First-principles data

Q: What does DFT-r2SCAN give for a neutral Zn-site vacancy (site 3 of 3) in Sc2Zn3O6 [R3m, no. 160] (44-atom cell)?
A: The net magnetic moment of the simulation cell (spin only) is 2 μB and the largest local magnetic moment (spin contribution) is 0.398 μB.

Task: estimate the DFT-PBEsol result for a Se dopant on a Cl site (1-fold site) in H4Pb2CuO4Cl2 [P4mm, no. 99] (1 in 4).
Answer: net magnetic moment of the simulation cell (spin only) 2.999 μB and largest local magnetic moment (spin contribution) 0.726 μB

Q: What does DFT-r2SCAN give for a Ge dopant on a Bi site in BaBi2Al2O7 [R32, no. 155] (1 in 8)?
A: The net magnetic moment of the simulation cell (spin only) is 1 μB and the largest local magnetic moment (spin contribution) is 0.120 μB.

Q: What does DFT-r2SCAN give for a Pb dopant on a Cr site in potassium chromium disulfide (KCrS2) [R3m, no. 160] (1 in 7)?
A: The net magnetic moment of the simulation cell (spin only) is 17 μB and the largest local magnetic moment (spin contribution) is 2.942 μB.

Q: What does DFT-r2SCAN give for a neutral Hf-site vacancy in Sc2HfSiO7 [Cm, no. 8] (44-atom cell)?
A: The net magnetic moment of the simulation cell (spin only) is 4 μB and the largest local magnetic moment (spin contribution) is 0.829 μB.

Task: estimate the DFT-r2SCAN result for La substituting for Sr in Ba2SrCl6 [Immm] (1 in 4).
Answer: net magnetic moment of the simulation cell (spin only) 1 μB and largest local magnetic moment (spin contribution) 0.475 μB

Q: What does MS2 give for a neutral Cd-site vacancy (site 3 of 6) in Cd6S5Se [Cm, no. 8] (36-atom cell) (remark: doubtful: the moment doesn't fit the electron count, so bands are partly filled on this k-mesh)?
A: The net magnetic moment of the simulation cell (spin only) is 1.266 μB and the largest local magnetic moment (spin contribution) is 0.245 μB.

Q: What does r2SCAN+rVV10 give for Pb substituting for Bi (6-fold site) in ScBi3O6 [P21/c] (1 in 12)?
A: The net magnetic moment of the simulation cell (spin only) is 1 μB and the largest local magnetic moment (spin contribution) is 0.190 μB.

Task: estimate the DFT-PBEsol result for a S dopant on an I site in MgH4O2I2 [C2/m, no. 12] (1 in 6).
Answer: net magnetic moment of the simulation cell (spin only) 1 μB and largest local magnetic moment (spin contribution) 0.629 μB

Task: estimate the OFR2 result for a Ga dopant on a Zn site in Zn3Si3WO12 [R3, no. 146] (1 in 6).
Answer: net magnetic moment of the simulation cell (spin only) 1 μB and largest local magnetic moment (spin contribution) 0.678 μB

Task: estimate the WC result for a neutral Cl-site vacancy in CsClF2 [R-3m, no. 166] (32-atom cell).
Answer: net magnetic moment of the simulation cell (spin only) 1 μB and largest local magnetic moment (spin contribution) 0.214 μB

Task: estimate the rSCAN result for a neutral Mg vacancy (site 1 of 3) in MgZnO2 [Cm] (36-atom cell).
Answer: net magnetic moment of the simulation cell (spin only) 2 μB and largest local magnetic moment (spin contribution) 0.306 μB

Task: estimate the DFT-r2SCAN result for Ru substituting for Ge in rutile GeO2 [P42/mnm] (1 in 8).
Answer: net magnetic moment of the simulation cell (spin only) 2 μB

Task: estimate the optPBE-vdW result for As substituting for Se (next to 6 Sn) in SrSn2Se3 [P-3m1] (1 in 12) (remark: doubtful: the moment doesn't fit the electron count, so bands are partly filled on this k-mesh).
Answer: net magnetic moment of the simulation cell (spin only) 0.596 μB and largest local magnetic moment (spin contribution) 0.066 μB

Q: What does DFT-PBEsol give for P substituting for O (site 2 of 3) in Cs3HSe2O8 [C2/m] (3.12% P)?
A: The net magnetic moment of the simulation cell (spin only) is 1 μB and the largest local magnetic moment (spin contribution) is 0.140 μB.

Task: estimate the DFT (LDA) result for a S dopant on an I site in a sheet of strontium hydride iodide (SrHI) (1 in 8).
Answer: net magnetic moment of the simulation cell (spin only) 1 μB and largest local magnetic moment (spin contribution) 0.636 μB

Task: estimate the DFT-PBEsol result for Si substituting for Sb in SrCaSb [I4/mmm] (1 in 10).
Answer: net magnetic moment of the simulation cell (spin only) 1 μB and largest local magnetic moment (spin contribution) 0.029 μB

Q: What does DFT-PBEsol give for a Ru dopant on a Ti site in tetragonal STO [I4/mcm, no. 140] (1 in 8)?
A: The net magnetic moment of the simulation cell (spin only) is 2 μB and the largest local magnetic moment (spin contribution) is 1.132 μB.

Task: estimate the DFT-r2SCAN result for K3Na3Pt3SbTe5 [Cm] (middle pair).
Answer: net magnetic moment of the simulation cell (spin only) 2 μB, largest local magnetic moment (spin contribution) 0.253 μB and defect–defect interaction energy (negative if attractive) 0.018 eV

Q: What does optPBE-vdW give for a Pb dopant on an Al site in high-temperature hexagonal barium aluminate (25% Pb)?
A: The net magnetic moment of the simulation cell (spin only) is 0.975 μB and the largest local magnetic moment (spin contribution) is 0.204 μB.

Task: estimate the DFT-PBEsol result for Ge substituting for B in LiBaBO3 [P21/c] (1 in 8).
Answer: net magnetic moment of the simulation cell (spin only) 1 μB and largest local magnetic moment (spin contribution) 0.123 μB

Task: estimate the HISS result for a Gd dopant on a Ca site in orthorhombic calcium zirconate (1 in 8) (remark: doubtful).
Answer: net magnetic moment of the simulation cell (spin only) 6.25 μB and largest local magnetic moment (spin contribution) 6.909 μB

Q: What does B3PW91 give for neutral interstitial H in CsK2ScP2O8 [P-3m1, no. 164] (28-atom cell) (remark: doubtful)?
A: The net magnetic moment of the simulation cell (spin only) is 0.500 μB and the largest local magnetic moment (spin contribution) is 0.414 μB.

Task: estimate the r2SCAN+D3(BJ)-ATM result for C substituting for B in a sheet of BSe (1 in 32) (remark: doubtful: the moment doesn't fit the electron count, so bands are partly filled on this k-mesh).
Answer: net magnetic moment of the simulation cell (spin only) 0.500 μB and largest local magnetic moment (spin contribution) 0.093 μB

Task: estimate the PBEsol+SOC result for a Ca dopant on a Nb site in lithium niobite (LiNbO2) [P63/mmc, no. 194] (1 in 8) (remark: doubtful: the moment doesn't fit the electron count, so bands are partly filled on this k-mesh).
Answer: net magnetic moment of the simulation cell (spin only) 1.719 μB, largest local magnetic moment (spin contribution) 0.302 μB and magnitude of the largest atomic orbital magnetic moment 0.003 μB

Task: estimate the DFT-r2SCAN result for neutral Ti on the Mn site in TiMn2S6 [P-3m1, no. 164] (36-atom cell).
Answer: net magnetic moment of the simulation cell (spin only) 21 μB and largest local magnetic moment (spin contribution) 3.134 μB

Q: What does DFT-r2SCAN give for a neutral Cl-site vacancy in LiAgCl2 [I-42d, no. 122] (32-atom cell)?
A: The net magnetic moment of the simulation cell (spin only) is 1 μB and the largest local magnetic moment (spin contribution) is 0.134 μB.

Q: What does DFT (LDA) give for a Ni dopant on a vanadium site in vanadium nitride (VN) [I41md, no. 109] (1 in 18) (remark: doubtful: the moment doesn't fit the electron count, so bands are partly filled on this k-mesh)?
A: The net magnetic moment of the simulation cell (spin only) is 0.586 μB and the largest local magnetic moment (spin contribution) is 0.086 μB.

Q: What does DFT-PBEsol give for a Cd dopant on a Na site in sodium hydrogen difluoride (NaHF2) [R-3m, no. 166] (1 in 8)?
A: The net magnetic moment of the simulation cell (spin only) is 1 μB and the largest local magnetic moment (spin contribution) is 0.267 μB.

Q: What does DFT-r2SCAN give for a vanadium dopant on a W site in β-tungsten(VI) oxide [Pbcn, no. 60] (1 in 8) (remark: doubtful)?
A: The net magnetic moment of the simulation cell (spin only) is 0.334 μB and the largest local magnetic moment (spin contribution) is 0.076 μB.

Q: What does DFT-r2SCAN give for a Co dopant on a Ge site in CaIrO3-type magnesium metagermanate (1 in 6) (remark: doubtful: the cell isn't fully relaxed)?
A: The net magnetic moment of the simulation cell (spin only) is 1 μB and the largest local magnetic moment (spin contribution) is 0.782 μB.

Q: What does r2SCAN+D3(BJ) give for a neutral Ra vacancy in Ra2ZrO4 [I4/mmm] (35-atom cell)?
A: The net magnetic moment of the simulation cell (spin only) is 2 μB and the largest local magnetic moment (spin contribution) is 0.227 μB.